Calculated properties

Mg3TeSe2 in Cmc21, temperature: 600, bands: hse06, carriers: holes, doping: 19
functional: strained cells' levels (r²SCAN, without spin-orbit coupling)
DP constant for holes: 2.3 eV

BaZnIn in No. 62
functional: r²SCAN, with independent particles
extinction coefficient k of the film at 193 nm: 1.52
refractive index n of the film at 193 nm: 0.61

Cu4MnSe4 in No. 121
functional: r²SCAN
E_f: -0.34 eV per atom

Ba2Sn3O8 in No. 11, gap: HSE06, wavelength: 589, thickness: 500
functional: r²SCAN with independent particles and HSE06's gap, where absorption reaches 1 per μm
remark: by direct transitions alone, 0.25 eV above the indirect gap
absorption onset (α = 1 μm⁻¹): 3.91 eV

In2GeTe in No. 122
functional: HSE
remark: k-mesh untested
lattice thermal conductivity κ_a at 300 K (Boltzmann transport, HSE06 hybrid functional): 5.71 W/m·K
κ_ph,b (300 K, HSE06 BTE): 5.71 W/m·K
phonon thermal conductivity along c at 300 K from Boltzmann transport calculations with the HSE06 hybrid functional: 5.09 W/m·K
isotropic average of κ_l at 300 K in the absence of isotopic disorder (HSE06 Boltzmann transport calculation): 5.57 W/m·K
κ_L along the highest-κ_L direction (BTE, HSE06, 300 K): 5.71 W/m·K

Sr3IrO6 in No. 14
functional: HSE
theoretical minimum direct band gap: 2.09 eV
theoretical band gap including spin-orbit coupling: 1.84 eV

CrV(P2O7)2 in No. 1
functional: r²SCAN+U
volume per atom: 12.6 A^3/atom

Cd3(TeO3)2Cl2 in No. 12
functional: r²SCAN
high-frequency dielectric constant ε_∞ (r2SCAN): 3.75